Q: What does PBEsol on HSE06+D3(BJ) geometries give for an O dangling bond (backed by one Al) (charge +1; 0.2 Å into the amorphous Al2O3 from the interface; nearest its centre are O at 0.0 Å, S at 1.5 Å and Al at 1.9 Å) in a stack of amorphous Al2O3 on monolayer MoS2 (remark: atoms' shifts narrowly missed their lab check; one small model of the interface; atoms move off their sites)?
A: The Mo 3d ΔBE due to the defect (initial state, single atom, r = 3.5 Å from the defect centre) is 0.31 eV, the Mo 3d ΔBE due to the defect (initial state, single atom, r = 3.6 Å from the defect centre) is 0.37 eV and the S 2p ΔBE due to the defect (initial state, single atom, r = 3.6 Å from the defect centre) is 0.48 eV.

Task: estimate the PBEsol on r²SCAN geometries result for an O vacancy (1.9 Å into the monoclinic HfO2(010) from the electrode's outer plane; nearest its centre are Mo at 2.0 Å, Hf at 2.0 Å and Hf at 2.1 Å) in a stack of monoclinic HfO2(010) between Mo(110) electrodes with 5.6 more O per nm² (remark: atoms' shifts narrowly missed their lab check; one small model of the interface).
Answer: Mo 3d ΔBE due to the defect (initial state, single atom, r = 2.0 Å from the defect centre) -0.31 eV, Hf 4f ΔBE due to the defect (initial state, single atom, r = 2.0 Å from the defect centre) 0.27 eV, Hf 4f ΔBE due to the defect (initial state, single atom, r = 2.1 Å from the defect centre) 0.02 eV, O 1s ΔBE due to the defect (initial state, single atom, r = 2.2 Å from the defect centre) 0.33 eV, O 1s ΔBE due to the defect (initial state, single atom, r = 2.5 Å from the defect centre) 0.09 eV and Mo 3d ΔBE due to the defect (initial state, single atom, r = 2.8 Å from the defect centre) -0.02 eV